DFT results

## non-crystalline InGaZnO$_4$, Ga atom (with a share of the trapped electrons; neighbours O at 1.90, 1.91 and 1.95 Å; nearest metal In at 2.95 Å; 1.38 Å from the defect) at an O vacancy (charge 0; the missing O was bonded to 3 In and 1 Ga; nearest metals Ga at 1.4 Å, In at 1.9 Å, In at 2.2 Å, In at 2.6 Å and Ga at 3.4 Å)
r2SCAN meta-GGA results
remark: a learned potential made the glass
increase in s-electron count within the atomic sphere relative to the same atom without the defect: 0.09